Simulation summary

compound  space group  theory  enthalpy of formation [eV per atom]  observed
Ir2La5Sb  No. 140  DFT (r2SCAN)  -0.9  -
B2 TmSb  -  r2SCAN+rVV10  -0.9  -
CaTi3B4O12  No. 5  r2SCAN+U  -3.0  -
C17H17NO2S  No. 4  r2SCAN+rVV10  -0.1  -
Sn3RhMg3  No. 194  DFT (r2SCAN)  -0.2  -
Tl2InVBr6  P-1  r2SCAN+U+rVV10  -0.9  -
Ga2RbCsBr8  No. 148  r2SCAN+rVV10  -1.4  -
IrScGe  No. 189  DFT (r2SCAN)  -1.0  -
VRb2Se5  No. 5  r2SCAN+rVV10  -0.9  -
PaCaLi2F8  No. 82  DFT (r2SCAN)  -3.9  -
NbMgSc2C  No. 123  DFT (r2SCAN)  -0.3  -
CsBaNbSe4  P21/m  r2SCAN+rVV10  -1.5  -
KY(SO4)2  R-3  DFT (r2SCAN)  -2.3  -
Al3Ag5  No. 42  DFT (r2SCAN)  0.0  -
SnZn4Ag3Ba2  No. 115  DFT (r2SCAN)  -0.3  -
UHg3Se2F6  No. 12  r2SCAN+rVV10  -2.2  -
FeF6  No. 15  r2SCAN+U+rVV10  -1.4  -
Ga3Ni2Ba  No. 63  DFT (r2SCAN)  -0.5  -
NpPuCl5  P21/m  r2SCAN+rVV10  -2.4  -
Ga3PtSr2  No. 25  DFT (r2SCAN)  -0.7  -
Sc6PoO12  No. 148  DFT (r2SCAN)  -3.2  -
Li3Mn3CrO8  C2/m  r2SCAN+U  -2.1  -
MnKCl3  No. 221  r2SCAN+U  -1.9  MnKCl3 (phase not stated): formation enthalpy -223.4 kcal/mol, or -1.938 eV/atom (298 K, solution calorimetry)
Ir2Ni5Co  No. 55  DFT (r2SCAN)  0.0  -